First-principles data

Within r2SCAN, AgTi2(PO4)3 (R-3c) is found to have a conduction-band effective mass of 15.00 m₀.

O5 Pu1 V1 (C2/c) was studied in r2SCAN, where its minimum vanadium–oxygen bond distance d_min equals 1.70 angstrom and its minimum plutonium–oxygen bond distance d_min equals 2.05 angstrom.

Ba3Al10TiO20 (C2/m) was studied in r2SCAN, where its 2p orbital population per O atom (occupied states) equals 5.2 and its band center ε_2p − E_VBM of occupied O states equals -2.14 eV.

Ag2 Au2 Zn7 (Imm2) was studied in r2SCAN, where its interband part of Im ε(ω) at a photon energy of 0.5 eV equals 81, its interband part of Im ε(ω) at a photon energy of 0.75 eV equals 42, its interband part of Im ε(ω) at a photon energy of 1 eV equals 34, its interband part of Im ε(ω) at a photon energy of 1.25 eV equals 29, its interband part of Im ε(ω) at a photon energy of 1.5 eV equals 30 and its interband part of Im ε(ω) at a photon energy of 2 eV equals 23.